Simulation summary

Co3NbC4 [Pm-3m, No. 221]; PET-OMat-S (machine-learned potential) (remark: doubtful: the cell and its end members may not have kept one structure); ΔE_mix vs. Fm-3m NbC and Fm-3m CoC: 139.9 meV/atom